Simulation summary

FePdPt2 (space group P4/mmm) by EAM (force field) → bulk modulus K 260 GPa
NaAg3HfSe4 (space group P-43m) by DFT-LDA → bulk modulus K 42 GPa